When Li2TmTl5 (space group P4/mmm) is calculated with r2SCAN, the formation energy is -0.21 eV per atom.
When aluminum nitride (space group F-43m) is calculated with r2SCAN, the formation energy is -1.61 eV per atom. Measurements on AlN (wurtzite, P63mc) find a formation enthalpy of -318.4 kJ/mol (300 K).
We ran r2SCAN on LiPt2Be (space group P4/mmm) and found that its formation energy is -0.71 eV per atom.
When Ca4SbCl5 (space group C2/m) is calculated with r²SCAN+rVV10, the formation energy is -2.36 eV per atom.
We ran r²SCAN+rVV10 on AcSb (space group Fm-3m) and found that its formation energy is -1.50 eV per atom.
When Tl2BaMo2O8 (space group R-3m) is calculated with r2SCAN, the formation energy is -2.17 eV per atom.
We ran r2SCAN on AlTi2O5 (space group Cmcm) and found that its formation energy is -3.25 eV per atom.
When NaSc(SO4)2 (space group R3) is calculated with r²SCAN+rVV10, the formation energy is -2.17 eV per atom.